First-principles data

1. NiSn<sub>3</sub>(0001) slab in P6<sub>3</sub>/m, 4.0 Å thick: PBEsol+DMFT largest lasting moment of a d shell in the paramagnet 0.082 μB, largest instantaneous moment of a d shell 0.979 μB, mass enhancement of the quasiparticles 1.091